Simulation summary

Compound & Symmetry & System & Functional & Remark & Maximum zone-center phonon frequency (no LO-TO splitting) [cm^-1] \\
\hline
tetragonal Tl$_2$TeCl$_4$Br$_2$ & #139 & - & PET-OMAD-S (machine-learned potential) & without LO-TO splitting & 280 \\
C4H16Cl4FeN2 & P21/c & at 0.5 GPa & SevenNet-l3i5+D3(BJ) (machine-learned potential) & without LO-TO splitting & 3199 \\
cubic Sr$_4$Te$_3$S & #221 & - & GGA-PBEsol & without LO-TO splitting & 148 \\
tetragonal La$_2$PtAuGa$_4$Al$_8$ & #139 & - & PET-OMat-S (machine-learned potential) & without LO-TO splitting & 339 \\
kotulskite (palladium monotelluride) & #194 & +1.5% shear strain between [1-100] and [0001] & SevenNet-0 (machine-learned potential) & without LO-TO splitting & 102 \\
orthorhombic La$_3$Ni$_2$Ge$_2$ (lanthanum nickel germanide) & #71 & - & PET-OMat-S (machine-learned potential) & without LO-TO splitting & 208 \\
monoclinic C$_{16}$H$_6$F$_4$N$_2$O$_2$ & #14 & - & HSE06+D3(BJ) & without LO-TO splitting & 3528 \\
ScNi2 & Fd-3m & - & GGA-PBEsol & without LO-TO splitting & 339 \\
trigonal Ca$_3$Al$_3$Sn$_2$VO$_{14}$ & #150 & - & MACE-MPA-0 (machine-learned potential) & without LO-TO splitting & 747 \\
niobium(IV) sulfide & - & 2D sheet & WC & without LO-TO splitting & 401 \\
monoclinic HfZr$_2$Pt$_4$As$_4$ (hafnium zirconium platinum arsenide) & #6 & - & SevenNet-l3i5 (machine-learned potential) & without LO-TO splitting & 250 \\
triclinic C$_8$H$_7$BrO$_2$ & #2 & at 6 GPa & PET-OMat-S+D3(BJ) (machine-learned potential) & without LO-TO splitting & 3200 \\
triclinic Y$_3$CuSe$_6$ (yttrium copper selenide) & #2 & - & GGA-PBEsol & without LO-TO splitting & 269 \\
hexagonal Hf$_3$PdCoAuAl$_3$ & #174 & - & PET-OMat-S (machine-learned potential) & without LO-TO splitting & 322 \\
C22H18O2 & P-1 & at 0.5 GPa & CHGNet 0.3.0+D3(BJ) (machine-learned potential) & doubtful: it relaxed to a cell whose proportions differ from the given one's by over 8%; without LO-TO splitting & 3117 \\
MgHfCo2 & Fm-3m & - & PET-OMat-S (machine-learned potential) & without LO-TO splitting & 314 \\